We ran HSE06 on the Hᵢ–Au_Si pair in Si-I (charge +1, spin 1/2, about C1 symmetry, nucleus: Si with 3 Si at 2.33 to 2.36 Å and 1 Au at 2.49 Å, with the most spin) (remark: the isotropic part lacks core polarization) and found that its weakest principal silicon-29 hyperfine coupling is -68.9 MHz, its ²⁹Si A-tensor principal component of second-largest magnitude is -69.2 MHz and its silicon-29 hyperfine interaction along the principal axis of strongest coupling is -170 MHz. We ran scalar-relativistic r²SCAN on a free pair of neutral potassium and lanthanum atoms (lowest electronic state found, relative to the separate atoms) (remark: not checked against measurements; r2SCAN's free La atom has a configuration that isn't the lowest in CCSD(T)) and found that its pair interaction energy at an interatomic distance of 1 Å is 180.4 eV, its pair interaction energy at an interatomic distance of 1.1 Å is 122.9 eV, its pair interaction energy at an interatomic distance of 1.2 Å is 83.89 eV, its pair interaction energy at an interatomic distance of 1.3 Å is 59.11 eV, its pair interaction energy at an interatomic distance of 1.4 Å is 42.06 eV and its pair interaction energy at an interatomic distance of 1.5 Å is 30.23 eV. When the formation of MoF₅* and F* from MoF₆* on the Mo/N-terminated β-Mo₂N(001) slab is calculated with RPBE//rev-vdW-DF2 (remark: this method puts whole depositions too far uphill), the reaction energy with each species adsorbed separately is -2.12 eV. When an O atom (bonded to 1 In, 1 Ga and 1 Zn; 3.51 Å from the defect) at interstitial H (charge +1; as a hydroxyl; nearest metals Ga at 2.5 Å, Ga at 2.6 Å, In at 2.9 Å, In at 3.3 Å and Zn at 3.5 Å) in a-In–Ga–Zn–O with cation ratio In:Ga:Zn = 1:3:2 is calculated with r²SCAN (remark: such values missed their lab check; a learned potential made the glass), the NQCC C_Q for ¹⁷O is 4.64 MHz and the ηQ is 0.63. We ran PW6B95-D3(BJ)//ωB97X-D3(BJ) on the insertion reaction MoCl₅ + SiCl₂ → Mo(SiCl₃)Cl₄ in the gas phase (remark: the same calculation in ωB97M-V missed its lab check on transition metals' reaction enthalpies) and found that its ΔrH(298 K) is -189.1 kJ/mol. When the reaction 21 AlH3(N(CH3)3)(g) + 2 RhF6(g) → Rh2Al9(s) + 12 AlF(g) + 21 N(CH3)3(g) + 63/2 H2(g) is calculated with RPBE//rev-vdW-DF2 (remark: this method missed its lab check, putting depositions too far uphill), the electronic energy change of the reaction, ΔE is -23.74 eV, the reaction Gibbs energy at 200 °C with all gaseous species at partial pressures of 1 bar is -50.95 eV, the reaction Gibbs energy at 300 °C with all gaseous species at partial pressures of 1 bar is -56.22 eV and the reaction Gibbs energy at 400 °C with all gaseous species at partial pressures of 1 bar is -61.52 eV. We ran r²SCAN+rVV10 on one Na atom on free-standing graphene with a six-atom hole (one ring) whose 6 rim atoms each carry one F (remark: not checked against measurements; leaving the opening costs more) and found that its ΔE‡ for passage through the sheet, relative to the landing site is 0.25 eV. We ran LDA on wz-AlN with Sc on 16.7% of all cation sites, ordered into alternate cation layers along c (stress-free, Al40Sc8N48 cell, uniform polarization reversal through the layered hexagonal structure) and found that its spontaneous polarization Ps (half the switched charge along c) is 125.0 μC/cm². When Pb on Rh's site at the coherent twin boundary on (111) in Rh (Fm-3m) is calculated with r²SCAN (remark: this method missed its lab check), the Δγ per 1% of sites (dilute random solution estimate) is -2.6 mJ/m². We ran optB88-vdW on rev-vdW-DF2 geometries on an ordered monolayer of the sulfonic acid C4H10O3S (R-SO3H → RSO3* + ½ H2, R = butyl) on bare W(110) (remark: not checked against measurements; a small difference, which magnifies errors) and found that its differential reaction energy per molecule from 3.54 to 4.04 molecules/nm² (negative = favorable) is -3.2 eV and its differential reaction energy per molecule from 4.04 to 4.72 molecules/nm² (negative = favorable) is -3.4 eV. When an In atom (neighbours O at 2.10, 2.16, 2.19, 2.25, 2.25 and 2.43 Å; nearest metal In at 3.10 Å; 2.49 Å from the defect) at interstitial H (charge 0; as H on metal; nearest metals Zn at 1.8 Å, Zn at 1.9 Å, In at 2.5 Å, Ga at 2.8 Å and Zn at 3.4 Å) in melt-quenched amorphous InGaZnO₄ (quench rate 3 K/ps) is calculated with HSE06 on r²SCAN geometries (remark: a learned potential made the glass; the structure isn't a minimum in HSE06; this form is never the stable one in HSE06), the s-like net spin within the atom's PAW radius is -0.004 electrons, the p-projected spin density integrated over the atomic PAW sphere is -0.004 electrons and the atomic d spin population ρd within the PAW radius is 0.000 electrons. When a Ga atom (with a share of the trapped electrons; neighbours O at 1.95, 1.98 and 2.02 Å; nearest metal In at 2.84 Å; 4.28 Å from the defect) at an O vacancy holding one H (charge -1; as H on metal; the missing O was bonded to 1 In and 2 Ga; nearest metals Ga at 1.6 Å, Ga at 2.2 Å, In at 2.5 Å, Ga at 2.7 Å and Ga at 3.5 Å) in amorphous In-Ga-Zn oxide (In:Ga:Zn = 2:3:1) is calculated with r²SCAN ΔSCF (remark: not checked against measurements; a learned potential made the glass; it may ionize in a larger cell; metals trap two of the electrons, and in HSE06 such forms are almost never as stable as charge +1; without the cell's charged background, about 0.2 eV higher per unit of positive charge), the Ga 2p core-level shift (CLS) from the mean Ga binding energy in the pristine film is -0.63 eV. When the gas-phase reaction AlH2(CH2CHCH2) → AlH + CH3CHCH2 is calculated with PBE0-D3(BJ) (remark: the same calculation in ωB97M-V missed its lab check on main-group barriers; the saddle lies below the separated products), the activation enthalpy of an individual reaction step at 298 K is 111.6 kJ/mol and the activation entropy of an individual reaction step at 298 K and 1 bar is -8 J/(mol K). We ran HSE06 on r²SCAN geometries on an O atom (bonded to 2 In and 1 Zn; 3.11 Å from the defect) at an O vacancy holding two H (charge 0; as two H on metals; the missing O was bonded to 4 In; nearest metals In at 2.1 Å, In at 2.2 Å, In at 2.6 Å, In at 2.6 Å and In at 3.3 Å) in a-In–Ga–Zn–O with cation ratio In:Ga:Zn = 4:2:3 (remark: such values missed their lab check; a learned potential made the glass) and found that its NQCC C_Q for ¹⁷O is 5.92 MHz. When tetragonal Al₂BaGe₂ (#139) (r2SCAN structure) is calculated with LAK + Boltzmann transport with a constant mean free path (remark: not checked against measurements), the transverse ordinary magnetoresistance Δρ/ρ0 (three-axis mean, B × mean free path = 100 T·nm) is 3.6 %, the transverse ordinary magnetoresistance Δρ/ρ0 (three-axis mean, B × mean free path = 1000 T·nm) is 92 %, the ordinary (orbital) longitudinal magnetoresistance averaged over three axes at a field–mean-free-path product of 100 T nm is 0.74 % and the ordinary (orbital) longitudinal magnetoresistance averaged over three axes at a field–mean-free-path product of 1000 T nm is 11 %. We ran r²SCAN+rVV10 on a 5-layer stack of MoS2 in AbA CaC AbA BaB AcA stacking (sites lettered from the bottom, anions in capitals) (remark: not checked against measurements) and found that its change in average atomic-site electrostatic potential from layer 1 to layer 2 (numbered from the bottom up) is 61.9 mV, its number of electrons transferred per unit area from layer 1 to layer 2 above it is -1.82 ×10¹² cm⁻², its change in average atomic-site electrostatic potential from layer 2 to layer 3 (numbered from the bottom up) is -55.7 mV, its number of electrons transferred per unit area from layer 2 to layer 3 above it is 1.80 ×10¹² cm⁻², its change in average atomic-site electrostatic potential from layer 3 to layer 4 (numbered from the bottom up) is -1.2 mV and its number of electrons transferred per unit area from layer 3 to layer 4 above it is -0.05 ×10¹² cm⁻². When polar o-ZrO₂ with 6.25% of the cations replaced by Cr and 1.56% of the O sites left vacant as compensation (stress-free, one quasi-random Zr30Cr2O63 cell, uniform polarization reversal with the polar and spacer layers swapping roles) is calculated with r²SCAN+rVV10, the transition-state cell volume normalized per cation site is 33.72 Å^3 and the theoretical band gap Eg (at the transition state) is 1.9 eV. We ran a collision-limit estimate on ωB97M(2)//PBE0-D3(BJ) on the gas-phase reaction TaF5(NCMe) → TaF5 + MeCN (NCMe: acetonitrile) (remark: not checked against measurements) and found that its upper bound on log10(k∞/s⁻¹) at 200 °C is 7.2, its upper bound on log10(k∞/s⁻¹) at 300 °C is 9.0 and its upper bound on log10(k∞/s⁻¹) at 400 °C is 10.3. When Mg-Hf co-doped wurtzite GaN with 25% Mg and 25% Hf on the cation sites (stress-free, one quasi-random Ga24Mg12Hf12N48 cell, single domain) is calculated with r²SCAN+rVV10 (remark: not checked against measurements), the e33 piezoelectric coefficient is 2.53 C/m2, the e31 piezoelectric coefficient is -0.51 C/m2, the e15 piezoelectric coefficient is -0.26 C/m2 and the effective e31 of a clamped film is -2.18 C/m2. We ran rev-vdW-DF2 on the reaction AlH3Cl* → AlH2Cl* + H* on Al/Co-terminated CoAl(110) (remark: this method puts whole depositions too far uphill) and found that its reaction energy with each species adsorbed separately is -0.84 eV. When the aqueous cleavage of the Si-H bond of Si(AsH2)(SiH3)(OH)-H (a cluster model of silicon with arsenic) by F⁻ (3 further explicit waters, etchant at 1 mol/L, associative path) is calculated with ωB97M-V/SMD//B3LYP-D4 (remark: this method missed its lab check), the relative Gibbs energy of the pre-reactive complex (25 °C, separated reactants as zero) is 21.0 kJ/mol, the Gibbs free energy change at 25 °C from the separated reactants to transition state 1 (Si-F bond-forming step) is 40.9 kJ/mol, the Gibbs free energy of the first intermediate (adduct) relative to the separated reactants at 25 °C is 24.3 kJ/mol, the ΔG_TS2 relative to the free reactants (Si-H breaking, T = 25 °C) is 85.6 kJ/mol, the G_rel of intermediate 2 after bond scission and attachment of a new group to the center (25 °C, reference: separated reactants) is 65.1 kJ/mol and the G(product complex) − G(separated reactants) at 25 °C is -43.6 kJ/mol. When an In atom (bonded to 5 O; 3.53 Å from the defect) at an O vacancy holding two H (charge +2; as one H on metal and a hydroxyl; the missing O was bonded to 3 In; nearest metals In at 2.1 Å, In at 2.1 Å, In at 2.3 Å, In at 3.4 Å and In at 3.6 Å) in amorphous In-Zn oxide (In:Zn = 5:1) is calculated with r²SCAN (remark: not checked against measurements; a learned potential made the glass; includes a lasting rearrangement of the glass; without the cell's charged background, about 0.2 eV higher per unit of positive charge; with the core hole its sign may differ), the In 1s binding energy shift without final-state effects, relative to the In average in the defect-free film is 0.16 eV and the In 1s BE shift (initial state only, same atom, defective minus pristine) is 0.05 eV. When the Hᵢ–P_Si pair in beta-N₄Si₃ (in its lowest form at each charge) is calculated with r²SCAN (remark: not checked against measurements), the defect relaxation volume for q = 0 is 2.5 Å^3, the rate of change of formation energy with (001) in-plane biaxial tensile strain at charge 0 is -193 meV/%, the lowest slope of formation energy vs. tensile strain among defect orientations, uniaxial stress along [100], charge 0 is -75 meV/% and the highest slope of formation energy vs. tensile strain among defect orientations, uniaxial stress along [100], charge 0 is -26 meV/%. We ran PBE0-D3(BJ)//ωB97X-D3(BJ) on gaseous H2 (name: hydrogen) and found that its IP_vert is 16.23 eV and its adiabatic ionization energy is 15.09 eV. We ran r²SCAN ΔSCF on r²SCAN+rVV10 geometries on a C atom (in C3H7Cl2Si; bonded to 2 H, C and Si) of reacted Si(nPr)Cl3 (split into C3H7Cl2Si (on O and Zr) and Cl (on Zr)) on monoclinic ZrO₂(1̄11) hydroxylated to 4.5 bridged OH groups/nm² (coverage 0.75 per nm²) (remark: its lab check passed, but had no case like this; other products may be lower) and found that its C 1s binding energy (referenced to the vacuum level of the adsorbate-free surface, calibrated to one measured line) is 288.52 eV. When the gas-phase reaction Hf(MeCp)2Me(OMe) + H2O → Hf(MeCp)2(OH)(OMe) + CH4 is calculated with PBE0-D3(BJ), the size of the imaginary frequency along the reaction coordinate at the transition state is 1013 cm⁻¹, the d(O-H) of the breaking bond in the transition state is 1.182 angstrom, the d(Hf-C) of the breaking bond in the transition state is 2.501 angstrom, the C-H distance of the forming bond at the TS is 1.425 angstrom and the Hf-O distance of the forming bond at the TS is 2.325 angstrom. When the Ru-rich 1/2[1 1̄ 1](1 0 0) APB in CsCl-type RuAl is calculated with r²SCAN, the excess volume per area (against the perfect crystal with as many atoms) is 0.14 Å, the min. Al-Al interatomic distance, d_min is 2.91 angstrom, the shortest aluminum-ruthenium distance is 2.53 angstrom and the min. Ru-Ru interatomic distance, d_min is 2.62 angstrom. When the gas-phase reaction AsI2 → AsI + I is calculated with r²SCAN-D4//PBE0-D3(BJ), the DH_298 (bond dissociation enthalpy) is 197.6 kJ/mol. We ran PBEsol + transition-state theory with r²SCAN vibrations on YSi (Cmcm) (0.2 at.% excess Si) (remark: the same calculation in r2SCAN missed its lab check on diffusion in compounds; a lower path may exist) and found that its local Arrhenius slope at 300 °C, as an activation energy, of the net-transport (not tracer) diffusivity of Si in the a direction is 2.38 eV, its log₁₀(Da / cm² s⁻¹) for net Si transport at 100 °C (non-tracer) is -37.8, its log₁₀(Da / cm² s⁻¹) for net Si transport at 300 °C (non-tracer) is -26.8 and its log₁₀(Da / cm² s⁻¹) for net Si transport at 400 °C (non-tracer) is -23.6. When Y substituting for Hf paired with an O vacancy at the 180° domain wall on (100) in polar orthorhombic (Pca2₁) Hf₀.₅Zr₀.₅O₂ (with the tetragonal pattern kept and the polar layers in register, cations ordered in planes that alternate along c, charge +1, defect at (0, 0, 0) and (0.25, -0.25, -0.25) of the non-polar parent's cell, 3-fold O site, one defect per 51 Å² of wall, wall moving with oxygen staying in its cation tetrahedron) is calculated with PBEsol on r²SCAN+rVV10 geometries (remark: not checked against measurements; the wall slides freely from some places; the fixed cell favours places midway through a step; depends on the cell's width; uncorrected for its images' field, which can attract the wall), the overall barrier to wall passage through the defect, lower-barrier direction is 0.824 eV and the maximum cumulative energy rise as the domain wall passes the defect, harder direction is 1.030 eV. When the reaction Ti(N(CH3)2)2N* → Ti(N(CH3)2)N* + N(CH3)2* on N/Ti-terminated TiN(100) is calculated with RPBE//rev-vdW-DF2, the Ea from the adsorbed reactant is 1.93 eV. We ran RPBE + Boltzmann transport on B20 AlPd (remark: the same calculation in r2SCAN missed its lab check) and found that its electron-phonon resistivity ρe-ph at T = 295 K is 13.8 uOhm cm, its electron-phonon resistivity ρe-ph at T = 373 K is 17.9 uOhm cm and its electron-phonon resistivity ρe-ph at T = 673 K is 32.6 uOhm cm.